crystal  symmetry  system  method  remark  result
SiO₂/4H-SiC structure (polar faces) after nitridation  -  O atom (bonded to 2 Si at 1.63 to 1.64 Å with an angle of 119°; 3.6 Å from the defect's centre; 0.9 Å into the amorphous SiO2 from the interface at the Si face (0001) of 4H-SiC) at interstitial H (charge -1; 3.1 Å into the amorphous SiO2 from the interface at the Si face (0001) of 4H-SiC) in a stack  HSE06 ΔSCF  atoms' shifts narrowly missed their lab check; one small model of the interface  ΔE_B(O 1s) relative to the same atom in the defect-free system -0.42 eV
GaAs  -  Be_Ga–V_As center, C3v-symmetric defect, net charge +2  HSE06 at r²SCAN's lattice  -  mean Be–As distance over 3 neighbors of the defect Be atom in a 64-site cell with one k-point 2.207 Å
a 3-atom Fe cluster on bare Si(100), with buckled dimers (p(2×2))  -  unreacted with the surface  r²SCAN+rVV10  this method missed its lab check; may include a change of the surface itself; an atom lies within the surface; the two forms lie at unlike depths, so it's no preference of shape; rests on an intact structure that is metastable against reacting with the surface; the flat form isn't level  flat-lying to heaped or upright conversion energy 0.51 eV
hydroxylated α-Al₂O₃(11̄02) with 4.1 μ1-OH and 4.1 μ-OH per nm²  -  etch step *Al + *OH + HF(g) + HF(g) → *Al-F + HF(g) + H2O(g) (HF turning OH into H2O, with a second HF as the proton's relay), 1.22 nm² surface cell  r²SCAN+rVV10  the saddle covers only a later part of the step; so low a frequency is only rough  lower bound on the imaginary frequency of the transition state 170 cm-1
InGaZnO₄  P2/m  Hf_In–V_Ga center, with an ordered cation distribution, In sublattice site surrounded by 6 O at 2.19 Å on average, net spin moment 2 μB when the charge is 0 and 1 μB when it is -1  HSE06 + one-dimensional multiphonon theory  one charge is never the lowest (negative U); from an extrapolated curve; near or past the s-wave limit, so it only shows fast capture; depends on where the coupling is taken; such values missed their lab check badly, and real capture can be far faster  hole trapping cross-section at room temperature, direct multiphonon mechanism, trap charge -1 before capture 1.2e-13 cm²; hole trapping cross-section at 150 K, direct multiphonon mechanism, trap charge -1 before capture 2e-13 cm²; hole trapping cross-section at 450 K, direct multiphonon mechanism, trap charge -1 before capture 9.3e-14 cm²; hole capture coefficient C_p at room temperature by direct multiphonon capture, initial charge state -1 9.8e-07 cm³/s; E_a(σ_p) near 300 K, q = -1 before capture -0.02 eV
α-cristobalite SiO2(101) with 4.9 single silanols per nm²  -  band of the antisymmetric deformation of CH3 bonded to N (12 modes per cell) at the reacting site after the step Al-O-H* + Hf(NMe2)4 → Al-O-Hf(NMe2)3* + HNMe2 (earlier: AlMe3 monomer binds at O-H and loses Me as CH4, then H2O replaces the grafted group's Me with OH, releasing CH4 (twice)), 1.6 nm² cell  r²SCAN+rVV10  such values missed their lab check in r2SCAN+rVV10; the product may have lower forms  intensity-weighted centroid of the harmonic frequencies 1476 cm-1; harmonic vibrational frequency upon H-to-D isotopic substitution 1061 cm-1
vacancy-compensated Ba-doped Pca2₁ HfO₂, Ba on 6.25% of cation sites and vacancies on 3.12% of O sites  -  (111) film, ε_xx = ε_yy = 0%, single SQS cell (Hf₃₀Ba₂O₆₂)  r²SCAN+rVV10  -  unit-cell volume per cation site 33.73 Å^3; mean displacement of the anions along the polar axis from the cubic fluorite positions 0.295 Å; (σ_xx + σ_yy)/2 with z along the plane normal, tensile positive -0.2 GPa
hexagonal La2O3  P-3m1  Sb on La's site, charge +1, spin 1/2, about C3v symmetry, nucleus: O with 1 Sb at 1.99 Å and 3 La at 2.53 to 2.66 Å, 1.99 Å from the atom with the most spin, mean of 3 alike  PBEsol on HSE06 geometries  this charge is never the stable one  a_iso(¹⁷O) -48.3 MHz; ¹⁷O dipolar hyperfine coupling T (A∥ = a_iso + 2T) -22.9 MHz; ¹⁷O quadrupolar coupling constant C_Q -5.18 MHz; N↑ − N↓ in the atom's Voronoi cell 0.150 electrons
pristine Ru(0001) slab  -  band of the C-C stretch of CH bonded to two C and Ru (mixed with the bend of CH bonded to two C and Ru; the 2nd highest in wavenumber of 5 such; 2 modes per cell) at the reacting site after the step RuCp2 → Ru(C5H5)* + C5H5*, cell area 1.0 nm²  PBEsol  such values missed their lab check in r2SCAN+rVV10; the product may have lower forms  intensity-weighted centroid of the harmonic frequencies 1269 cm-1
polar orthorhombic (Pca21) ZrO₂ with Sc on 6.25% of the cation sites and Cl on 3.12% of the anion sites  -  cell and ions relaxed to zero stress, single Zr₃₀Sc₂O₆₂Cl₂ SQS cell  PBEsol  -  mean static relative permittivity at constant strain 27.0; ε_a at fixed strain (static, long axis) 23.4; constant-strain static dielectric constant, b-axis component 28.7; κ along the polar axis c (static, fixed strain) 29.0
reaction of [WO(C₆H₄O₂)(C₆H₅O₂)(OH)] with C₆H₆O₂ in water to give [WO(C₆H₄O₂)(C₆H₅O₂)₂] and H₂O  -  ligand, in any protonation state: catecholate  r²SCAN-D4/SMD//B3LYP-D4 with no outer waters  not checked against measurements, and ωB97M-V/SMD's mean absolute error on binding constants is 9.3 log units  decimal logarithm of the equilibrium constant K at 25 °C -1.3
chlorinated rutile TiO2(110), with 2.6 terminal Cl and 2.6 bridging Cl per nm²  -  O atom (bonded to C, and to Ti of the surface) of intact adsorbed HCOOH, coverage 0.87 per nm²  r²SCAN ΔSCF on r²SCAN+rVV10 geometries  its lab check passed, but had no case like this  O 1s core-level binding energy (CLBE, from the surface's pre-adsorption vacuum level, aligned to one measured peak) 538.78 eV; O 1s core-level shift with respect to the substrate line 2.20 eV; initial-state O 1s chemical shift referenced to the substrate signal 0.62 eV; O 1s final-state shift vs. the substrate line 1.58 eV